Computed values

We ran DFT (r2SCAN) on monoclinic Ca3Al2N4 (C2/c) and found that its aluminum 3p occupation number per atom is 0.9, its normalized first moment of the occupied Al 3p projected density of states about the VBM is -2.72 eV, its nitrogen 2p occupation number per atom is 4.7 and its normalized first moment of the occupied N 2p projected density of states about the VBM is -1.72 eV. We ran r2SCAN+rVV10 on Cs4CuO2 (C2/m) and found that its abs(C_Q) for O is 3.50 MHz and its highest ν_NQR(O) is 1.05 MHz. We ran DFT (r2SCAN) on cubic AgCo2S4 (Fd-3m) (remark: metallic, and in good metals electrons carry most of the heat) and found that its ratio of bulk modulus to shear modulus is 3.70, its longitudinal sound velocity v_L is 5.43 km/s, its transverse speed of sound is 2.42 km/s, its average speed of sound is 2.73 km/s, its θ_Debye is 320 K and its κ_min is 0.89 W/(m·K). When tetragonal LaYAu2 (P4/mmm) is calculated with DFT (r2SCAN), the hyperbolic bandwidth is 0.00 eV and the mean imaginary dielectric constant ε₂ due to interband transitions at wavelengths of 800 to 2500 nm is 27. When maricite NaFePO4 is calculated with r2SCAN+U shifted to the HSE06 gap, the n(0) is 1.70, the optical dielectric constant is 2.88, the refractive index at 589 nm is 1.71, the zero-frequency electronic birefringence Δn(0) is 0.014, the birefringence Δn at 589 nm is 0.015 and the Abbe coefficient is 53. Experimentally, it has a refractive index of 1.695 (maricite, at 589 nm). We ran DFT (r2SCAN) on PtAgZn2 (Fm-3m) and found that its E_f is -0.35 eV atom⁻¹. We ran r2SCAN+rVV10 on orthorhombic AgCuGe2Te4 (Fmm2) and found that its Drude plasma frequency is 2.92 eV, its Fermi-surface rms average of v_F is 6.54 ×10⁵ m/s, its product of resistivity and mean free path is 45.1 ×10⁻¹⁶ Ω m², its plasma frequency along the direction where it is lowest is 1.11 eV, its Drude plasma energy (maximum over directions) is 4.75 eV and its ρ_0λ along the best axis is 19.7 ×10⁻¹⁶ Ω m². When orthorhombic Ag2(NO3)Cl (Pnma) is calculated with r2SCAN + spin-orbit coupling, the valence-band spin splitting is 0.00 meV, the valence-band spin-splitting coefficient α is 0.00 eV Å, the conduction-band spin splitting Δ_c is 0.00 meV and the spin-splitting parameter α of the conduction band is 0.00 eV Å.